Task: estimate the PBEsol+U result for CdZnS2 [R3m].
Answer: computed band gap 1.3 eV

Task: estimate the PBEsol result for ordered Ta0.5Nb1.5GaB [Cm, monoclinic].
Answer: volume 15 Å³ per atom